HSEsol gives 7M weberite calcium pyrotantalate an energy of formation of -3.21 eV per atom. PBEsol predicts that Rb2In2(Te4O10)(TeO3)2 (P-1) has an energy of formation of -1.31 eV per atom. As measured, SiS2 (Ibam) has a formation enthalpy of -250.6 kJ/mol, or -0.8658 eV/atom (298 K). PET-MAD (a learned potential that was trained on r²SCAN), at its own relaxed structure and not DFT's predicts that orthorhombic silicon(IV) sulfide has an energy of formation of -0.75 eV per atom. When CdTe (F-43m) is measured, the formation enthalpy is -92.5 kJ/mol (single crystal, 298 K). r²SCAN+D4 predicts that zinc-blende cadmium(II) telluride has an energy of formation of -0.55 eV per atom.